Simulation summary

[DD-PBE0 on HSE06 geometries] bixbyite In₂O₃, As_{O}, charge +2, spin 1/2, about C1 symmetry, nucleus: In with 5 O at 2.09 to 2.24 Å and 1 As at 2.76 Å, 2.76 Å from the atom with the most spin (remark: this charge is never the stable one): ¹¹⁵In nuclear quadrupole coupling constant = 226 MHz, atomic spin population (Voronoi partitioning) = 0.042 electrons
[HSE] InGaZnO₄ (P2/m), Li_{Zn}-Mg_{Zn} complex, Ga and Zn ordered in rows, charge +1, spin 1, about Cs symmetry, nucleus: In with 6 O at 2.15 to 2.26 Å, 3.1 Å from the atom with the most spin, mean of 2 alike: ¹¹⁵In nuclear quadrupole coupling constant = 204 MHz, EFG asymmetry (Vxx − Vyy)/Vzz = 0.54, atomic spin population (Voronoi partitioning) = -0.003 electrons, atomic s spin population ρs (PAW sphere) = -0.001 electrons, p-projected spin magnetization within the atom's PAW sphere = -0.002 electrons
[DD-PBE0 on HSE06 geometries] wurtzite GaN (P6₃mc), In_{Ga}-Mn_{Ga} complex, charge +2, spin 1, about C1 symmetry, nucleus: In with 4 N at 2.08 to 2.18 Å, part of the defect, 3.25 Å from the atom with the most spin: ¹¹⁵In nuclear quadrupole coupling constant = 218 MHz, atomic spin population (Voronoi partitioning) = 0.009 electrons
[HSE] rutile SnO2 (P42/mnm), In on Sn's site next to N on O's site, charge +3, spin 1/2, about C1 symmetry, nucleus: In with 4 O at 1.97 to 2.23 Å and 1 N at 2.29 Å, part of the defect, 2.29 Å from the atom with the most spin: ¹¹⁵In nuclear quadrupole coupling constant = 320 MHz, EFG asymmetry (Vxx − Vyy)/Vzz = 0.03, atomic spin population (Voronoi partitioning) = 0.019 electrons, atomic s spin population ρs (PAW sphere) = 0.003 electrons, p-projected spin magnetization within the atom's PAW sphere = 0.012 electrons, integrated d spin density inside the atomic PAW sphere = 0.011 electrons
[HSE] monoclinic HfO₂ (P2₁/c), F_{O}-In_{Hf} complex, charge +1, spin 1/2, on the O site with 3 Hf at a mean 2.08 Å, about C1 symmetry, nucleus: In with 6 O at 2.09 to 2.31 Å and 1 F at 2.38 Å, part of the defect, 2.2 Å from the atom with the most spin: ¹¹⁵In nuclear quadrupole coupling constant = 115 MHz, EFG asymmetry (Vxx − Vyy)/Vzz = 0.82, atomic spin population (Voronoi partitioning) = -0.004 electrons, atomic s spin population ρs (PAW sphere) = -0.003 electrons, p-projected spin magnetization within the atom's PAW sphere = -0.005 electrons, integrated d spin density inside the atomic PAW sphere = 0.001 electrons
[DD-PBE0 on HSE06 geometries] beta-Ga₂O₃ (C2/m), Ca_{Ga}-In_{Ga} complex, charge 0, spin 1/2, on the Ga site with 6 O at a mean 2.00 Å and the Ga site with 6 O at a mean 2.00 Å, about C1 symmetry, nucleus: In with 6 O at 2.08 to 2.21 Å, part of the defect, 5.03 Å from the atom with the most spin: ¹¹⁵In nuclear quadrupole coupling constant = 138 MHz, atomic spin population (Voronoi partitioning) = 0.000 electrons